| formula | space group | case | method | remark | formation enthalpy [eV] |
|---|---|---|---|---|---|
| ScInTe2 | R3m | neutral interstitial hydrogen atom, 28-atom cell, chemical potentials of the pure elements | LDA | doubtful: it includes the strain energy of another functional's geometry | 0.1 |
| Ru2IrSi3 | P4/mmm | neutral ruthenium vacancy, 24-atom cell, chemical potentials of the pure elements | PBEsol | - | 1.6 |
| Mg2Pt3Ga2 | R-3m | neutral gallium self-interstitial, 28-atom cell, chemical potentials of the pure elements | PET-OMat-S (machine-learned potential) | - | 0.9 |
| Y2Sc2CSb2 | I4/mmm | neutral antimony on the yttrium site, 35-atom cell, chemical potentials of the pure elements | SOGGA | doubtful: it includes the strain energy of another functional's geometry | 3.0 |
| Au4Cu3In | C2/m | neutral copper on the gold site, 32-atom cell, chemical potentials of the pure elements | r2SCAN | - | 0.3 |
| Fe2CoNi5 | Pbam | neutral nickel on the cobalt site, 32-atom cell, chemical potentials of the pure elements | r2SCAN | - | -0.1 |
| CaB2H8 | P42/m | neutral Ca vacancy, 44-atom cell, from the pure elements | r2SCAN | - | 9.1 |
| Ta3W3B4 | C2 | neutral B vacancy (site 3 of 3), 30-atom cell, from the pure elements | HSE06 | doubtful: it includes the strain energy of another functional's geometry | 2.4 |
| InGaN2 | Amm2 | neutral Ga vacancy (site 2 of 2), 32-atom cell, from the pure elements | PBEsol | - | 7.4 |
| Ti7Nb3Ga3Sb3 | P-62m | neutral antimony vacancy, 32-atom cell, chemical potentials of the pure elements | r2SCAN+SOC | doubtful: it includes the strain energy of another functional's geometry | 3.6 |
| TiS2 | I4/m | neutral sulfur on the titanium site, 36-atom supercell, Ti-rich conditions | WC | doubtful: it includes the strain energy of another functional's geometry | 7.2 |
| Nb2CN | P-6m2 | neutral nitrogen on the carbon site, 32-atom cell, chemical potentials of the pure elements | vdW-DF-C09 | doubtful: it includes the strain energy of another functional's geometry | -2.1 |
| Ca2RuNiGe2 | P-4m2 | neutral germanium on the calcium site, 24-atom cell, chemical potentials of the pure elements | BLYP | doubtful: it includes the strain energy of another functional's geometry | 1.6 |
| PtAu2Cu4 | I4/mmm | neutral copper on the gold site, 28-atom cell, chemical potentials of the pure elements | HSE06 | doubtful: it includes the strain energy of another functional's geometry | 0.2 |
| In3AlP4 | R-3m | neutral aluminum self-interstitial, 32-atom cell, chemical potentials of the pure elements | r2SCAN+SOC | doubtful: it includes the strain energy of another functional's geometry | -0.1 |
| Y3NiIn3Si2 | P31m | neutral yttrium vacancy, 27-atom cell, chemical potentials of the pure elements | PET-OMAD-S (machine-learned potential) | - | 2.9 |
| IrCu2Al9 | P4/mmm | neutral iridium vacancy, 48-atom cell, chemical potentials of the pure elements | AM05 | doubtful: it includes the strain energy of another functional's geometry | 2.6 |
| W2B3 | Imm2 | neutral tungsten vacancy (8-fold site), 25-atom supercell, B-rich conditions | PBEsol | - | 2.9 |
| La3InO3 | C2/m | neutral La vacancy (site 1 of 3), 28-atom cell, from the pure elements | r2SCAN+D3(BJ)-ATM | - | 3.3 |
| VCuZn6 | P4/mmm | neutral V-on-Zn antisite (next to 2 Cu, 2 V and 8 Zn), 32-atom cell, from the pure elements | HSE06 | doubtful: it includes the strain energy of another functional's geometry | 0.4 |
| Tl2HgSiTe4 | I-42m | neutral mercury vacancy, 32-atom cell, chemical potentials of the pure elements | r2SCAN | - | 1.8 |
| Pd2AgSn | P4/mmm | neutral interstitial helium atom, 32-atom cell, chemical potentials of the pure elements | mBEEF | doubtful: it includes the strain energy of another functional's geometry | 2.8 |
| Ba2Au5Ge3 | P-4m2 | neutral gold vacancy (site 4 of 4), 30-atom cell, chemical potentials of the pure elements | r2SCAN | - | 0.8 |
| PtAl8 | I4/mmm | neutral aluminum vacancy (next to 11 Al and 1 Pt), 27-atom supercell, Al-rich conditions | PET-OMAD-S (machine-learned potential) | - | 0.6 |